Simulation summary

Ca4H3F5 (P-43m) by r2SCAN meta-GGA (remark: doubtful) -> me* 4.19 m₀